According to HSE06 on r²SCAN+rVV10 geometries, a free-standing Hf0.5Zr0.5O2 slab (parent phase: polar orthorhombic Pca21, orientation: (001), cation layers: 6) (polar axis along c, alternating Hf/Zr layers, uptake of 2 H2O per 26 Å² on each face, face polarity labels taken from the as-cut slab) (remark: not checked against measurements; the film left that phase as it relaxed, and what it became depends on the search; sensitive to the arrangement of H) has a vacuum level on the side the polarization points toward minus that on the opposite side of -0.44 eV. At the LDA on r²SCAN+rVV10 geometries level, a free-standing HfO2 slab (parent phase: polar orthorhombic Pca21, orientation: (001), cation layers: 2) (top and bottom surfaces each with 2 adsorbed H2O per 26 Å² cell, polar direction c) (remark: not checked against measurements; it may have no barrier to the lower form; sensitive to the arrangement of H; only metastable) shows a vacuum level on the side the polarization points toward minus that on the opposite side of -0.31 eV.